Simulation summary

Formula, Case, Method, Remark, Result
"uncharged 180° domain wall in an SnS-type monolayer of Pb2STe (Pb and S above, Pb and Te below)", "initial wall position on a row containing the top metal, 10-cell supercell holding two walls", DFT (PBEsol), "not checked against measurements; the wall may be at a saddle, and functionals differ widely", domain wall energy (negative if stripe domains are favored) 16.03 meV/Å; width of the domain wall from the steepest gradient between rows 8.2 Å; ratio of the peak polar displacement between domain walls to that of the monodomain layer 1.04
uncharged 180° domain wall in a CuInP2S6-type monolayer of CuAlP2S6, "started between two rows of mobile ions, two walls per 2 cells", r2SCAN+rVV10, "not checked against measurements; the wall may be at a saddle, and functionals differ widely", domain wall energy (negative if stripe domains are favored) -14.15 meV/Å; ratio of the peak polar displacement between domain walls to that of the monodomain layer 1.05
"uncharged 180° domain wall in an SnS-type monolayer of Sn2SeTe (Sn and Se above, Sn and Te below)", "initial wall position on a row containing the top metal, 10-cell supercell holding two walls", r2SCAN+rVV10, "not checked against measurements; the wall may be at a saddle, and functionals differ widely", domain wall energy (negative if stripe domains are favored) 43.84 meV/Å; width of the domain wall from the steepest gradient between rows 9.1 Å; ratio of the peak polar displacement between domain walls to that of the monodomain layer 0.98